DFT-PBEsol gives SnGeSi (space group P3m1) (-3% uniaxial strain along [11-20], other dimensions held) a DOS near E_F (about ±0.2 eV) of 0.057 states/eV per atom, a strain energy of 8.726 meV per atom and an applied uniaxial stress (σ > 0 for tension) of -3.695 GPa.
RPBE predicts that Sn2La3N3O4 (space group Immm, no. 71) has a calculated energy gap of 0.74 eV.